DFT results

Within mTASK, BaSrSn2S6 [No. 38] is found to have an effective mass of electrons of 0.24 m₀.
Within rVV10, Ag2TeBr6 [R-3] (remark: doubtful) is found to have an effective mass of electrons of 0.78 m₀.
Ag2ZnCl4 [No. 82] was studied in r²SCAN+D4, where its effective mass of electrons equals 0.37 m₀.
BaRhAsO6 [No. 149] was studied in HISS, where its effective mass of electrons equals 3.94 m₀.